Simulation summary

Formula  Case  Method  Remark  Result
C54 TiSi2(001)/F/C54 TiSi2(001) stack with an interfacial F coverage of 6.8 atoms/nm²  stack given bottom-up, no twist between close-packed rows, shortest axis a, longest axis c  LAK + Landauer transport  the same calculation in r2SCAN missed its lab check on sharp joins of pure metals; an idealized interface; a lower structure may exist  RA 2.60 fΩ m²; mean electron reflection probability 58.5 %; specific Landauer conductance (per unit area) 0.2253 ×10¹⁵ S/m²
the (41-52) twin boundary in WC-type WC  -  r2SCAN + Landauer transport  this method missed its lab check on pure metals' clean boundaries  RA 7.72 fΩ m²; mean electron reflection probability 67.8 %; specific Landauer conductance (per unit area) 0.08780 ×10¹⁵ S/m²
sigma-3 asymmetric tilt grain boundary (11-1)/(-1-15) with tilt axis [1-10] in fcc Ag  -  LAK + Landauer transport  the same calculation in r2SCAN missed its lab check; a lower structure may exist; may depend on the cell's size; the boundary is a wide layer  RA 0.137 fΩ m²; mean electron reflection probability 10.6 %; specific Landauer conductance (per unit area) 0.7764 ×10¹⁵ S/m²
Al-on-Ni point defect in the 52.2° asymmetric (3 -4 0)//(2 -11 10) Σ75 grain boundary of NiAl (CsCl structure)  energetically preferred among the arrangements tried, N_antisite/A = 1.63 nm⁻²  PBEsol + Landauer transport  the same calculation in r2SCAN missed its lab check on pure metals' clean boundaries; a lower structure may exist; may not be converged  RA 0.683 fΩ m²; mean reflection coefficient for electrons arriving from the (3 -4 0) grain 41.2 %; mean reflection coefficient for electrons arriving from the (2 -11 10) grain 41.6 %; specific Landauer conductance (per unit area) 0.6059 ×10¹⁵ S/m²
bcc Mo(110)/melt-quenched Mo2O5/bcc Mo(110) junction with a Mo2O5 thickness of about 7 Å  lowest-E of 3 small models, layers in order from the bottom up, parallel close-packed rows  PBEsol + Landauer transport  the same calculation in r2SCAN missed its lab check on sharp joins of pure metals; a learned potential made the glass; the film has reacted with the leads; its magnetic state is unsure  RA 5.17 fΩ m²; mean electron reflection probability 86.1 %; specific Landauer conductance (per unit area) 0.1666 ×10¹⁵ S/m²
asymmetric 88° GB with boundary planes (9 2 -1) and (-4 3 -19) in WSi2 with the C11b structure  -  LAK + Landauer transport  the same calculation in r2SCAN missed its lab check on pure metals' clean boundaries; a form of nearly equal energy has another resistance; sensitive to the cell, as the crystal has few channels  RA 20.6 fΩ m²; mean reflection coefficient for electrons arriving from the (9 2 -1) grain 71.9 %; mean reflection coefficient for electrons arriving from the (-4 3 -19) grain 75.6 %; specific Landauer conductance (per unit area) 0.03582 ×10¹⁵ S/m²
Σ37 (610)[001] symmetric tilt grain boundary in bcc Mo  -  r2SCAN + Landauer transport  this method missed its lab check  RA 0.508 fΩ m²; mean electron reflection probability 38.6 %; specific Landauer conductance (per unit area) 0.7590 ×10¹⁵ S/m²
bcc Mo(110)/C40 TaSi2(0001) interface  stacking from bottom to top, 11:4 coincidence cell, strain ≤ 2.2%, close-packed rows rotated by 11° from one crystal to the next  LAK + Landauer transport  the same calculation in r2SCAN missed its lab check on sharp joins of pure metals; an idealized interface  RA 2.49 fΩ m²; average reflection probability R for electrons incident from the lower Mo side 79.4 %; mean backscattering probability for electrons from the upper TaSi2 33.4 %; specific Landauer conductance (per unit area) 0.2264 ×10¹⁵ S/m²
bcc-Ta ATGB Σ3 (77-2)/(1 1 10) (tilt axis [1-10])  -  r2SCAN + Landauer transport  this method missed its lab check  RA 0.601 fΩ m²; mean reflection coefficient for electrons arriving from the (77-2) grain 50.3 %; mean reflection coefficient for electrons arriving from the (1 1 10) grain 51.9 %; specific Landauer conductance (per unit area) 0.8505 ×10¹⁵ S/m²
the asymmetric 41.0° grain boundary (1 -11 7)/(3 -3 1) (Σ57) in L12 Al3Sc  -  LAK + Landauer transport  the same calculation in r2SCAN missed its lab check on pure metals' clean boundaries  RA 2.03 fΩ m²; mean reflection coefficient for electrons arriving from the (1 -11 7) grain 53.7 %; mean reflection coefficient for electrons arriving from the (3 -3 1) grain 53.1 %; specific Landauer conductance (per unit area) 0.2626 ×10¹⁵ S/m²
Σ11 (332)[1-10] symmetric tilt grain boundary in CsCl-type IrAl  -  PBEsol + Landauer transport  the same calculation in r2SCAN missed its lab check on pure metals' clean boundaries; may not be converged  RA 11.5 fΩ m²; mean electron reflection probability 78.9 %; specific Landauer conductance (per unit area) 0.06874 ×10¹⁵ S/m²
the Σ5 (001) twist grain boundary in fluorite NiSi2  -  r2SCAN + Landauer transport  this method missed its lab check on pure metals' clean boundaries; a lower structure may exist; may not be converged  RA 4.17 fΩ m²; mean electron reflection probability 68.0 %; specific Landauer conductance (per unit area) 0.1629 ×10¹⁵ S/m²
bcc Mo(110) / about 7 Å of melt-quenched MoO2 / fcc Rh(111) junction  the lowest in energy of 3 small samples, listed from the bottom up, matched at 14:15 surface cells, strained by up to 1.7%, each crystal's close-packed rows turned from the last one's by 11°  PBEsol + Landauer transport  the same calculation in r2SCAN missed its lab check on sharp joins of pure metals; a learned potential made the glass; its magnetic state is unsure  RA 7.30 fΩ m²; average reflection probability R for electrons incident from the lower Mo side 89.7 %; electron reflection coefficient R (mean), top Rh side incidence 94.2 %; specific Landauer conductance (per unit area) 0.1260 ×10¹⁵ S/m²
asymmetric 48.2° grain boundary (5 -7 1)/(-1 -1 1) (Σ15) in fluorite AuAl2  -  LAK + Landauer transport  the same calculation in r2SCAN missed its lab check on pure metals' clean boundaries  RA 1.46 fΩ m²; mean reflection coefficient for electrons arriving from the (5 -7 1) grain 51.0 %; mean reflection coefficient for electrons arriving from the (-1 -1 1) grain 53.1 %; specific Landauer conductance (per unit area) 0.3560 ×10¹⁵ S/m²
W/TiN/W trilayer of bcc W(110) and N-terminated rock-salt TiN(111), 3 atomic planes thick  listed bottom to top, 10:9:10 surface-cell match, strain ≤ 1.3%, close-packed rows parallel  PBEsol + Landauer transport  the same calculation in r2SCAN missed its lab check on sharp joins of pure metals; an idealized interface  RA 2.53 fΩ m²; mean electron reflection probability 69.3 %; specific Landauer conductance (per unit area) 0.2742 ×10¹⁵ S/m²
the Σ97 (5 5 12)[1-10] symmetric tilt grain boundary in bcc W  -  PBEsol + Landauer transport  the same calculation in r2SCAN missed its lab check  RA 1.07 fΩ m²; mean electron reflection probability 49.9 %; specific Landauer conductance (per unit area) 0.4654 ×10¹⁵ S/m²
fcc Al(111) / L12 Al3Sc(111) junction  listed bottom to top, 4:1 surface-cell match, strain ≤ 1.2%, close-packed rows parallel  PBEsol + Landauer transport  the same calculation in r2SCAN missed its lab check on sharp joins of pure metals; an idealized interface  RA 0.854 fΩ m²; average reflection probability R for electrons incident from the lower Al side 66.9 %; mean backscattering probability for electrons from the upper Al3Sc 14.0 %; specific Landauer conductance (per unit area) 0.4734 ×10¹⁵ S/m²
the hcp Ru(0001) / 3.5 F atoms per nm² / hcp Ru(0001) junction  listed from the bottom up, close-packed rows parallel  PBEsol + Landauer transport  the same calculation in r2SCAN missed its lab check on sharp joins of pure metals; an idealized interface  RA 0.220 fΩ m²; mean electron reflection probability 27.1 %; specific Landauer conductance (per unit area) 1.231 ×10¹⁵ S/m²
bcc Mo(110) / 7.1 F atoms per nm² / bcc W(110) junction  listed bottom to top, strain ≤ 0.3%, close-packed rows parallel  LAK + Landauer transport  the same calculation in r2SCAN missed its lab check on sharp joins of pure metals; an idealized interface  RA 1.47 fΩ m²; average reflection probability R for electrons incident from the lower Mo side 65.9 %; electron reflection coefficient R (mean), top W side incidence 45.7 %; specific Landauer conductance (per unit area) 0.3802 ×10¹⁵ S/m²
fcc Rh(111) / 1 atomic plane of hcp Ti(0001) / fcc Rh(111) junction  bottom-to-top order, 16:13:16 commensurate interface supercell (surface cells per layer), max. strain 1%, layer-to-layer twist of close-packed rows 14°, then 14°, top electrode twinned with respect to the bottom one  PBEsol + Landauer transport  the same calculation in r2SCAN missed its lab check on sharp joins of pure metals; an idealized interface  RA 0.806 fΩ m²; mean electron reflection probability 64.1 %; specific Landauer conductance (per unit area) 0.7959 ×10¹⁵ S/m²
fcc-Rh Σ9 ATGB with boundary planes (552) and (-1-12) and rotation axis [1-10]  -  r2SCAN + Landauer transport  this method missed its lab check  RA 0.411 fΩ m²; mean reflection coefficient for electrons arriving from the (552) grain 48.1 %; mean reflection coefficient for electrons arriving from the (-1-12) grain 48.9 %; specific Landauer conductance (per unit area) 1.181 ×10¹⁵ S/m²
asymmetric 48.9° grain boundary (1 -4 0)/(-10 -2 7) (Σ51) in fluorite CoSi2  -  PBEsol + Landauer transport  the same calculation in r2SCAN missed its lab check on pure metals' clean boundaries; a form of nearly equal energy has another resistance  RA 2.77 fΩ m²; mean reflection coefficient for electrons arriving from the (1 -4 0) grain 68.9 %; mean reflection coefficient for electrons arriving from the (-10 -2 7) grain 69.2 %; specific Landauer conductance (per unit area) 0.2494 ×10¹⁵ S/m²
(221)/[1-10] STGB in C11b MoSi2  -  LAK + Landauer transport  the same calculation in r2SCAN missed its lab check on pure metals' clean boundaries; sensitive to the cell, as the crystal has few channels  RA 27.4 fΩ m²; mean electron reflection probability 74.4 %; specific Landauer conductance (per unit area) 0.02716 ×10¹⁵ S/m²
Σ3 (11-1)/(-1-15)[1-10] asymmetric tilt grain boundary in rock-salt ZrN  -  LAK + Landauer transport  the same calculation in r2SCAN missed its lab check on pure metals' clean boundaries; a lower structure may exist  RA 1.92 fΩ m²; mean reflection coefficient for electrons arriving from the (11-1) grain 69.5 %; mean reflection coefficient for electrons arriving from the (-1-15) grain 67.2 %; specific Landauer conductance (per unit area) 0.3552 ×10¹⁵ S/m²